Calculations on RbZn2N2O2F7 in C2/m with HSE06+D3 yield a mean atomic volume of 12.8 A^3/atom.